Simulation summary

crystal & symmetry & case & functional & result \\
\hline
Ba$_2$TiTaO$_6$ (barium titanium tantalum oxide) & No. 225 & - & PBEsol & lowest optical phonon at the zone centre (negative if imaginary) 122.8 cm⁻¹; electron-phonon coupling constant λ 0.161; electrons' mean free path at 300 K 15.55 nm \\
Rb$_2$KIrO$_6$ (rubidium potassium iridium oxide) & No. 225 & - & SevenNet-0 (machine-learned potential) & bulk modulus 32 GPa \\
NiGaAs & F-43m & - & r2SCAN+rVV10 & volume 15.1 Å³/atom \\
intermetallic Ta$_2$Nb$_7$ & No. 12 & - & LDA & calculated band gap 0.00 eV \\
intermetallic ZrAu & No. 123 & using the TiAu cell parameters & PBEsol & resistivity from phonons at 300 K (in the basal plane) 8.085 μΩ cm; resistivity from phonons at 300 K (along c) 9.255 μΩ cm; electron-phonon coupling constant λ 0.468; electrons' mean free path at 300 K 7.921 nm \\
CsRbSn$_2$O$_3$ (cesium rubidium tin oxide) & No. 166 & under biaxial strain of -2.4% in the (10$\bar{1}$0) plane & SCAN+rVV10 & energy relative to the unstrained cell 6.371 meV/atom; mean in-plane stress, positive in tension -1.654 GPa \\
intermetallic BaCuGa & No. 187 & using the BaPdGa cell parameters & PBEsol & lowest optical phonon at the zone centre (negative if imaginary) 88.74 cm⁻¹; resistivity from phonons at 300 K (in the basal plane) 55.02 μΩ cm; resistivity from phonons at 300 K (along c) 72.44 μΩ cm; electron-phonon coupling constant λ 0.879; electrons' mean free path at 300 K 3.147 nm \\
BaSrAs$_2$ (barium strontium arsenide) & No. 187 & - & LDA & formation energy -1.08 eV/atom \\